First-principles data

* bare (101) surface of anatase TiO2, surface Ti atom (bonded to 5 O, and to S of the adsorbate; 0.8 Å below the adsorbate-free surface's top heavy atom) beside intact adsorbed MeSH, coverage 0.86 per nm²: PBEsol ΔSCF on r2SCAN+rVV10 geometries (remark: its lab check passed, but had no case like this; less sure for a transition metal in a compound) Ti 2p3/2 binding energy shift relative to the substrate peak -0.10 eV
* clean C54-TiSi2(001), surface Ti atom (bonded to 8 Si, and to N of the adsorbate; 0.1 Å above the adsorbate-free surface's top heavy atom) beside reacted ZrCp(NMe2)3 (split into C9H17N2Zr (on Si and Ti) and C2H6N (on Ti)), coverage 0.64 per nm²: r2SCAN ΔSCF on r2SCAN+rVV10 geometries (remark: its lab check passed, but had no case like this; the thin slab distorts; the surface is metastable, as it has a lower form; other products may be lower) Ti 2p3/2 binding energy shift relative to the substrate peak 0.78 eV, Ti 2p3/2 initial-state shift vs. the substrate line 1.10 eV, Ti 2p3/2 core-level shift from the substrate line (final-state part only) -0.32 eV